Simulation summary

| compound | symmetry | case | method | remark | result |
|---|---|---|---|---|---|
| clean anatase TiO2(101) surface | - | F atom (bonded to C; one of 5 alike) of intact adsorbed hexafluoroacetylacetone (enol), areal coverage of 0.86 per square nanometer | HSE06 ΔSCF on r2SCAN+rVV10 geometries | its lab check passed, but had no case like this; at best metastable, as a reacted form is lower | binding energy E_b of the fluorine 1s level with respect to the vacuum level of the surface without adsorbates (calibrated to one measured line) 693.72 eV |
| CuAu-I ordered InGaAs2 | P-4m2 | Si on In's site next to a vacancy of In, In and Ga in alternate (001) planes (the real alloy is mostly random), charge -2, atom: As with 1 Si at 2.39 Å and 2 Ga at 2.51 to 2.52 Å, 2.4 Å from the defect | r2SCAN ΔSCF | such values missed their lab check; one k-point can split like atoms by about 0.3 eV | As 3d core-level binding energy shift from the defect-free crystal -0.50 eV; initial-state component of the arsenic 3d XPS chemical shift, referenced to the defect-free host -0.53 eV; core-hole screening component of the arsenic 3d XPS chemical shift vs. the defect-free crystal 0.03 eV |
| 4H-SiC | P63mc, #186 | scandium on the silicon site paired with the carbon vacancy, 4H host, C-sublattice h site and Si-sublattice k site, 0 charge state, spin-1/2, near-Cs symmetry | DD-PBE0 on HSE06 geometries | - | total carbon spin population 0.25 electrons; total scandium spin population 0.16 electrons; total silicon spin population 0.59 electrons |
| amorphous In-Zn oxide (In:Zn = 1:3) | - | 18 O atoms (those within 4 Å of the defect) at an O vacancy with one H 3.4 Å away (charge -1; as H on metal; the missing O was bonded to 4 Zn; the metals nearest to the vacant site are In at 1.8 Å, Zn at 1.9 Å, Zn at 1.9 Å, Zn at 2.7 Å and Zn at 3.1 Å) | DFT (r2SCAN) | not checked against measurements; a learned potential made the glass; it may ionize in a larger cell; metals trap two of the electrons, and in HSE06 such forms are almost never as stable as charge +1; without the cell's charged background, about 0.2 eV higher per unit of positive charge | mean O 1s ΔBE (initial state, same atoms, defective minus defect-free) -0.13 eV |
| MgZnO2 (Pmc21) with Ge on 6.25% of the Zn sites (1.3×10²¹ cm⁻³) | - | ordered alloy, periodic array of neutral dopants, at the undoped r2SCAN lattice, site symmetry m, no spin-orbit coupling | TASK on r2SCAN geometries | not checked against measurements; another form is close in energy, and other methods may prefer it | doping shift ΔE_v of the lowest-energy component of the split VB edge -0.235 eV; spectral weight in the lowest-energy level arising from valence band edge splitting 16 %; dopant-induced energy shift of the second-lowest-lying state split from the valence-band edge 0.071 eV; share of the valence-band-edge spectral weight in the second-lowest split level 63 % |
| B-N bond hydrolysis of B(NH2)(OH)-NHB(NH2)2 (BN cluster model) in water | - | in pure water, 3 extra waters treated explicitly, associative pathway other than the most favorable one found | ωB97M-V/C-PCM//B3LYP-D4 | this method missed its lab check | largest free energy barrier at 25 °C measured from the reactants or any preceding minimum 94.1 kJ/mol |
| the reaction HCOOH* → HCOO* + H* on Ir(111) precovered with 1.9 (MeCp) per nm² | - | 1.61 nm² cell | harmonic transition-state theory on optB88-vdW//rev-vdW-DF2 | the same calculation in rev-vdW-DF2 missed its lab check on clean surfaces' barriers | log10 of the forward rate coefficient in s⁻¹ at 200 °C 12.3; log10 of the forward rate coefficient in s⁻¹ at 300 °C 12.3; log10 of the forward rate coefficient in s⁻¹ at 400 °C 12.4; log10 of the reverse reaction rate per site in s⁻¹ at unit coverages and 300 °C 7.1 |
| the gas-phase dissociative electron attachment e⁻ + ScH(tBu)2 → ScH(tBu)⁻ + tBu | - | - | r2SCAN-D4//ωB97X-D3(BJ) | not checked against measurements | reaction threshold energy from thermochemistry at 0 K 1.75 eV |
| β-ZrF4(100) | - | ligand transfer F* + SiHCl(CH3)2 → H* + SiFCl(CH3)2, which hands H to a top Zr atom (originally bonded to 6 F), 1.54 nm² cell | rev-vdW-DF2//r2SCAN+rVV10 | not checked against measurements | pre-reaction adsorption energy, negative for a bound state -0.51 eV; reaction energy at infinite separation of both reactants and products 1.06 eV; reaction energy from the separated reactants to the adsorbed products, before desorption 0.12 eV; desorption energy of the product molecule 0.95 eV |
| non-polar orthorhombic (Pbcn) HfO2 with La on 6.25% of the cation sites and compensating vacancies on 1.56% of the O sites | - | clamped to the polar phase's (111) plane at +2% biaxial strain, in its own lowest orientation, one quasi-random Hf30La2O63 cell | r2SCAN+rVV10 | not checked against measurements | relative energy (polar Pca2_1 film = 0) 49.2 meV per formula unit |
| a-In–Ga–Zn–O with cation ratio In:Ga:Zn = 1:3:2 | - | H atom (neighbours Ga at 1.69 Å (which has 3 O), Ga at 1.73 Å (3 O); nearest O at 2.63 and 2.64 Å) at an O vacancy holding one H (charge 0; as H on metal; the missing O was bonded to 1 In and 2 Ga; nearest metals Ga at 1.8 Å, Ga at 2.0 Å, In at 2.4 Å, Zn at 3.3 Å and In at 3.6 Å) | HSE06 on r2SCAN geometries | not checked against measurements; a learned potential made the glass; this form is never the stable one in HSE06 | one-third of the trace of the ¹H hyperfine tensor 14.6 MHz; smallest-magnitude principal value of the ¹H hyperfine tensor 10.7 MHz; ¹H A-tensor principal value (middle by absolute value) 11.4 MHz; ¹H hyperfine coupling tensor principal component (largest in magnitude) 21.9 MHz |
| MoO3 on Mo(321) | - | supercell area of 1.11 nm² | optB88-vdW//rev-vdW-DF2 | not checked against measurements; at best metastable in rev-vdW-DF2; lies above a mixture of thinner and denser layers in rev-vdW-DF2 | ΔE_ads per adsorbate (mean, 1.8 nm^-2, negative = exothermic) -7.22 eV; ΔE_ads per adsorbate (mean, 2.7 nm^-2, negative = exothermic) -7.35 eV |
| CoSi2(001)/Pca2_1-Hf0.5Zr0.5O2(001)/CoSi2(001) junction in short circuit with Co termination of both electrodes | - | 8 cation layers thick, ordered alloy, fluorite-type CoSi2 strained to match the film, abrupt interfaces, single domain, polarization referenced to cubic fluorite | PBEsol on r2SCAN+rVV10 geometries | the same calculation in HSE06 missed its lab check; the electrode is strained by up to 5.1% | electron Schottky barrier height with polarization pointing away from the interface 1.23 eV; electron injection barrier at the electrode to which the polarization points 2.70 eV; hole barrier height for polarization directed toward the interface 1.37 eV |
| dissociation of adsorbed Al(iPr-amd)Cl2 into adsorbed AlCl2 and adsorbed iPr-amd on Al-terminated Ni2Al3(10-11) | - | iPr-amd: N,N'-diisopropylacetamidinate | RPBE//rev-vdW-DF2 | this method puts whole depositions too far uphill | reaction energy with each species adsorbed separately -1.21 eV |
| Si(100)-(2×1), with one H on each dimer atom, then modified (added HF: 1.7 per nm²) | - | recoil ejection of H from the surface, kick along the outward normal to the H atom, which has 1 H-Si bond to the surface and is outermost, 1.18 nm² cell at 0 K | DFT (r2SCAN) | this method missed its lab check on differences between elements' cohesive energies | unrelaxed binding energy of H (cost of removal as a neutral atom, all atoms fixed) 3.51 eV |
| normal Al-O bond in the near-interface region of Al2O3 on As-terminated In0.5Ga0.5As(001) | - | 1.0 Å into the amorphous Al2O3 from interface 1, the upper As-terminated (001) face of In0.5Ga0.5As against Al2O3, total charge 0, reaction: Al-O + NH3 → Al-NH2 + H-O | RPBE | one path at one site in one model; the bonds that change differ from those named; an end point may not be fully relaxed; not checked against measurements | activation energy of the forward reaction 2.79 eV |
| amorphous Si3N4 slab bearing 4.3 NH2 and 4.3 NH per square nanometer of surface | - | etch step (*N)2(*NH)SiF + HF(g) + HF(g) → (*N)(*NH)SiF2 + *NH + HF(g) (HF breaking the Si-N back bond (to *N), with a second HF as the proton's relay), reacting Si: initial d(Si-F) = 1.61 Å, d(Si-N) = 1.70, 1.78, 1.82 Å, 1.78 Å bond broken, 1.16 nm² supercell | r2SCAN+rVV10 | a proton is already shared or passed in the adsorbed state; one patch of a glass that a learned potential made; one site of one small amorphous model; the surface is metastable, as it has a lower form | zero-point energy correction to the barrier relative to the adsorbed reactant 0.00 eV; ZPVE correction to ΔE_coads of the two molecules in the pre-reaction state 0.17 eV |
| amorphous-phase Zr2Al2O7 | - | reaction Zr-O + HBr → Zr-Br + H-O of one molecule with one Zr-O bond, one 2.17 Å site chosen for low transition-state and product energies, attacked Zr having 7 O nearest neighbours, leaving O having 1 Al and 2 Zr, at angles of 99° and 138° to the bond | PBE0-D3(BJ) on r2SCAN+rVV10 geometries | a learned potential made the glass; the molecule falls apart with no barrier; the attacked bond doesn't fully break | calculated band gap E_g of the simulation cell (Γ point, product) 5.67 eV |
| monoclinic HfO2 | P21/c, #14 | tungsten on the hafnium site paired with the oxygen vacancy, occupying the O(3 Hf, mean 2.08 Å) site, net magnetization 2 μB in charge state +2 and 1 μB in charge state +1, metastable configuration in charge states +2 and +1 | DD-r2SCAN | the host also self-traps holes; such barriers missed their lab check, and real ones can be far lower | ΔE_b for hole capture, q = +1 (classical, from potential energy curves along the configuration coordinate) 2.23 eV; Marcus hole-capture barrier, q = +1 2.10 eV |
| subsurface interstitial H under the Sc-terminated ScSi(010) surface | - | axes c < a < b, the most weakly bound atom of an adsorbed layer of 10.3 H atoms/nm² (6 per cell), with the others left on the surface, most stable site 2.15 to 4.3 Å deep | rev-vdW-DF2 | - | H height above the topmost atoms of the clean surface -3.62 Å; nearest-neighbor H–Sc distance 2.11 Å; nearest-neighbor H–Si distance 2.46 Å; distance from H to its nearest H neighbor in the adlayer 5.07 Å; Bader charge of the hydrogen atom -0.58 e |
| amorphous LaAlO3 | - | reaction La-O + H2 → La-H + H-O of one molecule with one La-O bond, at one 2.68 Å bond picked as typical, with the attacked La bonded to 6 O, and the leaving O to 1 Al and 3 La at angles of 92°, 100° and 141° to the bond, with the molecule beside it, before it reacts | r2SCAN+rVV10 | a learned potential made the glass; other bonds change too | Bader charge on La at the site of attack 2.20 e; leaving O Bader charge -1.51 e; partial charge (Bader) on the attacking H of the molecule 0.02 e; QTAIM charge of the transferred H atom -0.06 e |
| Co(CH2CHCH2)(CO)2 + N2O → CoO(CH2CHCH2)(CO)2 + N2 (O transfer, gas phase) | - | - | ωB97X-D3(BJ) | a species has a lower, rearranged form | ΔS_rxn at 298 K and 1 bar 23.4 J/(mol K); ZPE correction to ΔH_rxn -11.4 kJ/mol |
| Nb | - | substitutional lithium | DFT (r2SCAN) | the same calculation in PBEsol missed its lab check | trace of the relaxation volume tensor -2.7 Å^3; formation energy sensitivity to equibiaxial tensile strain in the (110) plane, ∂E_form/∂ε 14 meV/%; formation energy change per unit tensile strain under [100] uniaxial stress 9 meV/% |
| clean InN(0001) 2x2, In adatom model | - | reaction CH4(g) → CH3* + H* (dissociative adsorption; CH3 goes to the In rest atom and H to the In adatom) at an adatom and the nearest rest atom (bare In and bare In), 1.30 nm² supercell | RPBE//r2SCAN+rVV10 | r2SCAN+rVV10 missed its lab check on barriers; its electronic state is in doubt; the path was followed in a higher electronic state | transition-state energy relative to the separated reactants 2.04 eV; reverse reaction barrier 1.74 eV |
| second intermediate in the aqueous oxidation of the Si-Si bond of SiF3-SiF3 (a cluster model of silicon) by H2O2 | - | 3 further explicit waters, etchant at 1 mol/L, multistep oxidation; at this point: adduct | ωB97M-V/SMD//B3LYP-D4 | - | bond order (Wiberg) of the Si–Si linkage to the departing fragment 0.81; IAO partial charge of the central Si 1.64 e; intrinsic atomic orbital (IAO) charge of the departing silicon 1.58 e; new-bond Si–O Wiberg index 0.60 |
| amorphous InGaZnO4 with 6.9 OH groups/nm² | - | surface Zn atom (bonded to 5 O; 3.2 Å below the adsorbate-free surface's top heavy atom) beside the adsorbed product of the step O-H* + O-AlMeCl* → (O)2AlCl* + CH4 (earlier: AlMe2Cl monomer binds at O-H and loses Me as CH4), areal coverage of 0.86 per square nanometer | HSE06 ΔSCF on r2SCAN+rVV10 geometries | its lab check passed, but had no case like this; one small patch, and a learned potential made the glass; the surface is metastable, as it has a lower form; the product may have lower forms | Zn 2p3/2 CLS relative to the substrate component 0.21 eV |
| α-Al2O3 | - | magnesium on the aluminum site paired with silicon on the aluminum site, charge -1, spin 1/2, about C1 symmetry, nucleus: O with 1 Si at 1.74 Å and 3 Al at 1.87 to 2.12 Å, 1.74 Å from the atom with the most spin | r2SCAN on HSE06 geometries | this charge is never the stable one; in a test radical the isotropic part was over 25% off the all-electron value | isotropic part of the ¹⁷O hyperfine tensor -104 MHz; A_dip(¹⁷O) (A∥ = A_iso + 2A_dip) -7.94 MHz |
| interstitial H in amorphous In-Sn-Zn-O with an In:Sn:Zn atomic ratio of 3:1:2 | - | simulation cell of 145 atoms, sample ID 2, Fermi level at the conduction band bottom, energies vs. ½H2 | hybrid DFT (HSE06) | a learned potential made the glass; not checked against measurements; includes a lasting rearrangement of the glass | most-stable-site formation energy (charge -1, OH plus two adjacent trapped electrons) 0.14 eV |
| reaction Nb(CH3)3Cl2* → Nb(CH2)(CH3)2Cl2* + H* on Si-terminated NbSi2(10-12) precovered with 6.5 CH3 per nm² | - | supercell area of 1.53 nm² | harmonic transition-state theory on optB88-vdW//rev-vdW-DF2 | the same calculation in rev-vdW-DF2 missed its lab check on clean surfaces' barriers; the barrier may be far too high, as the path may not begin at the reactant's lowest pose; the saddle has no imaginary mode on a rigid slab; the surface itself rearranges; the layer rearranges into a higher form than its reference, and a lower one may exist; may include a further rebuilding of the surface; may be too fast, as any rise to the separated fragments isn't counted | base-10 logarithm of the reaction probability per incident gas molecule at 300 °C, if not blocked by the layer -13.3 |
| antiferrodistortive TiSrO3 | - | aluminum on the titanium site paired with interstitial hydrogen, charge +1, spin 1/2, about C1 symmetry, nucleus: O with 2 Ti at 1.93 to 2.00 Å and 2 Sr at 2.65 to 2.66 Å, 2.8 Å from the atom with the most spin | PBEsol on HSE06 geometries | some of the distortion may be the host's own | isotropic part of the ¹⁷O hyperfine tensor -5.20 MHz; A_dip(¹⁷O) (A∥ = A_iso + 2A_dip) -8.45 MHz; ¹⁷O NQCC -0.95 MHz; spin density integrated over the atom's Voronoi cell 0.054 electrons |
| the aqueous cleavage of the Ge-O bond of Ge(OGeH3)2(OH)-OGeH3 (a cluster model of GeO2) by F⁻ | - | 3 further explicit waters, etchant at 1 mol/L, associative path | ωB97M-V/SMD//B3LYP-D4 | this method missed its lab check | reactant complex (RC) electronic energy relative to infinitely separated reactants -57.2 kJ/mol; E_el(TS1, Ge-F formation) − E_el(separated reactants) -44.4 kJ/mol; E_el(INT1, adduct) − E_el(separated reactants) -66.3 kJ/mol; E_el(TS2, 2 H transfers) − E_el(separated reactants) 6.0 kJ/mol; electronic energy of the adduct intermediate IM2 with respect to the separated reactants -5.4 kJ/mol; electronic energy change from the isolated reactants to intermediate 3 (adduct) -7.1 kJ/mol |
| zinc-blende Si0.5Ge0.5 | - | copper on the silicon site, ordered-alloy cell, N↑ − N↓ equivalent to 1 μB with defect charge 0 and 0 μB with defect charge -1 | hybrid DFT (HSE06) | the spin is unsure; a lower electronic state was found; from an extrapolated curve; such values missed their lab check | Franck–Condon shift d_FC in charge state 0, from the geometry of charge state -1 0.09 eV; dimensionless Huang–Rhys coupling constant S for the defect relaxing in charge state 0 from its charge -1 geometry 9.4 |